Within r²SCAN, P₃S₄SeY₈ [R-3m] is found to have an Y–S nearest-neighbor distance of 2.75 angstrom, an Y–P nearest-neighbor distance of 2.77 angstrom and an Y–Se nearest-neighbor distance of 2.87 angstrom.
Al₂Ta [Cmcm] was studied in r²SCAN, where its NN Al–Al separation equals 2.71 angstrom and its Ta–Al nearest-neighbor distance equals 2.72 angstrom.